Simulation summary

formula	space group	system	functional	remark	result
W2N (ditungsten nitride)	I4_1/amd	suspended (001)-oriented film, 1.18 nm in thickness,, atomic layers: 18, termination: W on N (both surfaces), as-cut outer layer spacing: 0.14 Å	RPBE on rescaled r2SCAN geometries	not checked against measurements	excess energy with respect to bulk at 0 K 0.236 eV per atom; effective surface energy γ_eff at 0 K (excess energy per nominal area) 1.81 J m⁻²
ScAl	Pm-3m	free-standing wire, 1.32 nm across and running along [100],, 24 atoms per unit cell, composition Al12Sc12	RPBE on rescaled r2SCAN geometries	not checked against measurements	excess energy with respect to bulk at 0 K 0.486 eV per atom; effective surface energy γ_eff at 0 K (excess energy per nominal area) 1.31 J m⁻²
Ta	Im-3m	free-standing 1.97 nm diameter [111] nanowire, 48 atoms per repeat	RPBE on rescaled r2SCAN geometries	not checked against measurements	excess energy with respect to bulk at 0 K 0.546 eV per atom; effective surface energy γ_eff at 0 K (excess energy per nominal area) 2.33 J m⁻²
Ta2N (ditantalum nitride)	P-3m1	suspended (0001)-oriented film, 0.98 nm in thickness,, atomic layers: 6, termination: Ta on N (both surfaces), as-cut outer layer spacing: 1.26 Å	RPBE on rescaled r2SCAN geometries	not checked against measurements	excess energy with respect to bulk at 0 K 0.487 eV per atom; effective surface energy γ_eff at 0 K (excess energy per nominal area) 2.80 J m⁻²
TiN (titanium nitride)	Fm-3m	suspended (100)-oriented film, 5.08 nm in thickness,, 24-atomic-layer-thick film	PBEsol on rescaled r2SCAN geometries	not checked against measurements	excess energy with respect to bulk at 0 K 0.034 eV per atom; effective surface energy γ_eff at 0 K (excess energy per nominal area) 1.48 J m⁻²
Ni2Al3	P-3m1	free-standing wire, 1.08 nm across and running along [2-1-10],, 27 atoms per unit cell, composition Al16Ni11	PBEsol on rescaled r2SCAN geometries	not checked against measurements	energy per atom relative to the bulk crystal at 0 K (excess atoms referenced to Ni metal) 0.670 eV per atom; E_excess/A_nominal at 0 K (surplus atoms vs. metallic Ni) 2.14 J m⁻²
Ti (titanium)	P6_3/mmc	free-standing wire, 0.87 nm across and running along [2-1-10],, periodic cell containing 10 atoms	DFT-r2SCAN	not checked against measurements; magnetic here, unlike the bulk, perhaps spuriously	excess energy with respect to bulk at 0 K 1.051 eV per atom; effective surface energy γ_eff at 0 K (excess energy per nominal area) 2.11 J m⁻²
TaSi2 (tantalum disilicide)	P6_222	suspended (10-11)-oriented film, 1.13 nm in thickness,, 29-atomic-layer slab with two Si-terminated surfaces, each cleaved 0.67 Å above the underlying Si layer	DFT-r2SCAN	not checked against measurements	energy per atom relative to the bulk crystal at 0 K (excess atoms referenced to diamond-structure Si) 0.338 eV per atom; E_excess/A_nominal at 0 K (surplus atoms vs. diamond Si) 2.11 J m⁻²
ZrSi2 (zirconium disilicide)	Cmcm	suspended (110)-oriented film, 0.48 nm in thickness,, 8-atomic-layer slab with two Si-terminated surfaces, each cleaved 0.37 Å above the underlying Si layer	DFT-r2SCAN	not checked against measurements; partly reconstructed from the ideal cut	energy per atom relative to the bulk crystal at 0 K (excess atoms referenced to diamond-structure Si) 0.653 eV per atom; E_excess/A_nominal at 0 K (surplus atoms vs. diamond Si) 1.49 J m⁻²